- adsorbate-free Pt (111) facet, Cl atom (bonded to 3 Pt of the surface; one of 2 alike) of the adsorbed product of the step TiCl3* → TiCl2* + Cl* (earlier: TiCl4 dissociates at its bond to Cl), adsorbed at an areal density of 0.94/nm²: r2SCAN+rVV10 (remark: the program warned about the relaxation's electronic state; the product may have lower forms) shortest bond length Cl-Pt (to the surface) 2.47 Å, longest bond length Cl-Pt (to the surface) 2.48 Å, height above the adsorbate-free surface's top heavy atom 1.8 Å